DFT results

At the r2SCAN+rVV10 level, the reaction Al* + 3 F* + 2 Hacnac(g) → Al vacancy + AlF(acnac)2(g) + 2 HF(g) (acnac = 4-iminopent-2-en-2-olate) at a top Al atom (originally bonded to 5 F) on alpha-AlF3 (01-12), 5-fold coordinated site (1.92 nm² cell) (remark: this method missed its lab check on which materials etch) shows an overall reaction energy, normalised to the number of atoms removed of 4.79 eV.

At the RPBE//r2SCAN+rVV10 level, the reaction Hf* + 4 F* + 3 HI(g) → HfFI3(g) + 3 HF(g) at the added Hf atom (originally bonded to 6 F) on HfF4(100) carrying one additional HfF4 formula unit (1.52 nm² cell) (remark: r2SCAN+rVV10 missed its lab check on which materials etch) shows an overall reaction energy, normalised to the number of atoms removed of 0.97 eV.